Mo₂NbW(010) surface (Cmm2), 4.5 Å film by DFT (r2SCAN) -> E_surf 2.89 J/m^2
zinc-blende AsGa(110) surface, 10.2 Å film by DFT (r2SCAN) (remark: doubtful: it includes the strain energy of another functional's geometry) -> E_surf 0.72 J/m^2 [lab value: surface energy 0.86 J/m² (zinc-blende, (110) face)]
Al₃B₂P₅(100) surface (Imm2), 5.4 Å film by DFT (PBEsol) (remark: doubtful: it includes the strain energy of another functional's geometry) -> E_surf 1.11 J/m^2
AsFeNa(100) surface (P4/nmm), 5.8 Å film by PET-MAD-S 1.6 (machine-learned potential) -> E_surf 1.11 J/m^2
ordered Mg₀.₅Zn₀.₅Se(112̄0) surface (P3m1), 4.1 Å film by PET-MAD-S 1.6 (machine-learned potential) -> E_surf 0.39 J/m^2
ordered ZnS₀.₅Te₀.₅(112̄0) surface (R3m), 8.1 Å film by DFT (PBE) (remark: doubtful: it includes the strain energy of another functional's geometry) -> E_surf 0.15 J/m^2
fcc Co(110) surface, 6.2 Å film by DFT (PBE) -> E_surf 2.45 J/m^2 [lab value: Co (Fm-3m): mean surface energy 1.95 J/m² (solid-vapour, near melting point)]
CoFe₂Pt(001) surface (Cmcm), 8.1 Å film by SevenNet-l3i5 (machine-learned potential) -> E_surf 1.92 J/m^2